DFT results

With r²SCAN shifted to the HSE06 gap, we obtain for KGaAsH [P3m1] a refractive index in the long-wavelength limit of 2.58, a high-frequency dielectric constant of 6.63, a RI at 589 nm of 3.02, a long-wavelength birefringence of 0.506, a birefringence Δn at 589 nm of 0.888 and an optical absorption edge at 1 μm⁻¹ (direct transitions only) of 1.91 eV.